1. V$_4$Bi$_5$LiO$_{18}$ in Cm, No. 8: PBE+U lattice constant a 5.532 Å, lattice constant b 23.86 Å, lattice constant c 5.563 Å, β of the conventional cell 94.90 °
2. CaC2-type BaO$_2$, (110) in-plane biaxial strain of +1%: DFT-PBE lattice constant a 3.842 Å, lattice constant c 6.992 Å, density 5.450 g/cm³, mean distance to the nearest neighbour 1.916 Å, shortest distance from Ba to its first shell of neighbours 2.745 Å, longest distance from Ba to its first shell of neighbours 2.839 Å; vs measured: unstrained BaO2 (C11, I4/mmm): a = 3.79 Å; unstrained BaO2 (tetragonal, I4/mmm): density = 5.43 g/cm³